Calculated properties

* LiOH·3H₂O in No. 11: r²SCAN+D4 ΔEf -1.2 eV/atom